We ran DFT-r2SCAN on Cd on In's site at the In core of the 90° Shockley partial in InP (F-43m) (Burgers vector 1/6⟨112⟩, line along ⟨110⟩, glide plane (111), core structure: glide set, with the double-period reconstruction, one defect per 16.7 Å of line) and found that its nearest-neighbor distance of Cd at the dislocation core, charge state +1 is 2.48 angstrom, its Löwdin charge on Cd at the dislocation core in charge state +1 is 1.24 e, its core-centre distance of the minimum-energy site, charge +1 is 3.5 angstrom and its excess Voronoi volume, in the undecorated dislocation core, of the lowest-energy site for defect charge +1 is 8.8 %.